Calculated properties

formula & symmetry & functional & remark & mixing energy relative to SrAu2Zn2 and SrNi2Zn2 in the I4/mmm structure [meV/atom] \\
\hline
SrNiAuZn2 & Cmcm & r²SCAN+rVV10 & doubtful & -14.91 \\
Sr2Ni3AuZn4 & Amm2 & AM05 & doubtful & -2.761 \\